First-principles data

1. TbVO2(SeO3)2 (P21/m): r2SCAN mean Bader effective charge Q_B of Tb 2.31 e, mean Bader effective charge Q_B of V 2.33 e, mean Bader effective charge Q_B of Se 2.13 e, mean Bader effective charge Q_B of O -1.11 e
2. sodium lithium cerium chloride (NaLiCeCl6) (P-31c): r2SCAN+rVV10 m_h (∥ ab) 16 m_e, m_h* (∥ c) 3.8 m_e